We ran DFT (r2SCAN) on the point defect Ca_Al in alpha-AlF3 [No. 167] and found that its distance from the Ca atom to its nearest neighbour, F (charge 0) is 2.11 Å, its displacement of the Ca atom from the lattice site (charge 0) is 0.06 Å, its distance from the Ca atom to its nearest neighbour, F (charge -1) is 2.13 Å and its displacement of the Ca atom from the lattice site (charge -1) is 0.00 Å.